DFT results

Crystal	System	Method	Remark	Log10 of the forward rate constant in s⁻¹ (200 °C, per site at unit coverages)	Log10 of the forward rate constant in s⁻¹ (300 °C, per site at unit coverages)	Log10 of the forward rate constant in s⁻¹ (400 °C, per site at unit coverages)
the reaction Ru(EtCp)2* + O* → Ru(cyclo[C(CHCH3)CHCHCHCH])(EtCp)* + OH* on Ru(0001) precovered with 5.0 O per nm²	1.59 nm² cell	harmonic transition-state theory on RPBE//rev-vdW-DF2	no saddle, and the path may rise further; may be too fast, as any rise to the separated fragments isn't counted	-1.1	1.3	3.1